HSE06 on r2SCAN geometries predicts that a Ga atom (bonded to 4 O; 3.97 Å from the defect) at an O vacancy (charge 0; the missing O was bonded to 2 In and 2 Zn; nearest metals In at 1.7 Å, Zn at 1.9 Å, In at 2.1 Å, Zn at 2.1 Å and Ga at 3.4 Å) in a-InGaZnO<sub>4</sub> (low density, 5.24 g/cc) (remark: such values missed their lab check; a learned potential made the glass) has a gallium-71 quadrupolar coupling C_Q of 16.4 MHz.